We ran HSE06@PBE on a (010) slab of baddeleyite (zirconia) (7.9 Å thick film) and found that its CBM depth below vacuum is 1.35 eV. In experiments on ZrO2 (phase not stated), the electron affinity is 2.4 eV.

When hexagonal MgLiP (10-10) [P-62m, no. 189] (5.7 Å thick film) is calculated with HSE06@PBE, the CBM depth below vacuum is 3.33 eV.

We ran PBE+D3(BJ) on a sheet of ZrSSe [P3m1] (2 layers) and found that its CBM depth below vacuum is 5.21 eV.

When an isolated sheet of rhombohedral Al2SeS [R3m, no. 160] (1-layer) is calculated with MS2, the CBM depth below vacuum is 3.95 eV.

We ran HSE06@PBE on an isolated sheet of rhombohedral In2TeSe [R3m, no. 160] (2 layers thick) (remark: doubtful) and found that its CBM depth below vacuum is 4.03 eV.

When rhombohedral In4GaP5 (11-20) [R3m, no. 160] (6.2 Å thick film) is calculated with PBE+D3(BJ), the CBM depth below vacuum is 4.66 eV.

We ran DFT (PBEsol) on a (001) slab of KCl (potassium chloride) (9.3 Å thick film) and found that its CBM depth below vacuum is 1.22 eV. In the lab, KCl (Fm-3m) shows an electron affinity of 0.38 eV (single crystal, additively coloured crystal with K colloids, 300-450 C, assuming metal work function 2.2 eV, electronic conductivity temperature dependence).

When an isolated sheet of Hf2SSe2Te is calculated with optB88-vdW, the CBM depth below vacuum is 4.99 eV.